Q: What does r2SCAN+rVV10 give for the band of the antisymmetric C-H stretch of CH2 bonded to C and Zn (one mode per cell) at the reacting site after the step O-SiMe3* + ZnEt2 → O-ZnEt* + SiMe3Et (earlier: SiMe3(NMe2) binds at O-H and loses NMe2 as HNMe2) on α-cristobalite SiO2(101) with a single-silanol density of 4.9 nm⁻² (1.6 nm² per periodic cell) (remark: not checked against measurements; the product may have lower forms)?
A: The infrared band strength per cell for out-of-plane polarisation is 1.6 km/mol.

Q: What does RPBE//r2SCAN+rVV10 give for the reaction H(g) + CH3* → CH4(g) (abstraction by a radical) at a surface Si atom on 2×1-reconstructed 3C-SiC(001) surface, otherwise fully H-terminated (H* on an Si next to the site, 1.52 nm² cell) (remark: r2SCAN+rVV10 missed its lab check on barriers; a higher saddle may lie on the way; the surface has already gained unpaired spins)?
A: The energy barrier measured from the adsorbed state is 1.19 eV.

Task: estimate the PBEsol ΔSCF on r2SCAN+rVV10 geometries result for a surface O atom (bonded to 3 Al, and to Ti of the adsorbate; 0.1 Å below the adsorbate-free surface's top heavy atom; O-Al 1.79 to 1.99 Å, O-adsorbate Ti 2.19 Å) beside intact adsorbed TiBr4 on bare α-Al2O3(0001) (coverage 0.73 per nm²) (remark: its lab check passed, but had no case like this; partly dissociated, with a bond stretched by over 18%).
Answer: binding energy Eb of the oxygen 1s level with respect to the vacuum level of the surface without adsorbates (calibrated to one measured line) 536.10 eV and ΔBE(O 1s) vs. the substrate peak 0.64 eV

Q: What does rev-vdW-DF2//r2SCAN+rVV10 give for the reaction CH4(g) → CH3* + H* (dissociative adsorption; CH3 goes to the In adatom and H to the N rest atom) at an adatom and the nearest rest atom (bare In and bare N) on clean In-adatom InN(000-1)-(2×2) surface (in-plane supercell area 1.30 nm²) (remark: not checked against measurements)?
A: The adsorption energy before reaction (negative if bound) is -0.16 eV and the reaction energy ΔE, separated reactants → product is -2.02 eV.

Q: What does ωB97X-D3(BJ) give for the transition state of the gas-phase protolysis SiF4 + PH3 → PH2SiF3 + HF (singlet path)?
A: The bond-forming H···F distance is 1.26 Å and the H–F Mayer bond order (forming bond) is 0.33.

Task: estimate the r2SCAN+rVV10 result for GaEt3 adsorbed on hydroxylated monoclinic HfO2(001), with 7.6 bridging OH per nm² (adsorbed without dissociation, 0.95/nm²).
Answer: surface deformation energy 0.26 eV, adsorbate deformation energy 0.41 eV, interaction term of the adsorption energy, with adsorbate and surface in their deformed geometries -2.05 eV and adsorption energy contribution from nonlocal vdW correlation -0.66 eV

Q: What does r²SCAN give for an extra W atom in amorphous Zr2Al2O7 (charge +5, mean over cells) (remark: not checked against measurements; a learned potential made the glass; a saddle is unconfirmed; a lower path may be missing)?
A: The migration barrier over 10 Å from the lowest-energy site is 8.01 eV.

Task: estimate the r²SCAN result for F interstitial at the Ga core of the perfect 60° dislocation in GaAs (space group F-43m) (Burgers vector 1/2⟨110⟩, line along ⟨110⟩, glide plane (111), core structure: glide set, with a 5/7 ring and a single period, one defect per 16.0 Å of line) (remark: not checked against measurements; includes the potential of a charged line, which depends on the cell).
Answer: core-site defect level (0/-1) above bulk Ev 0.27 eV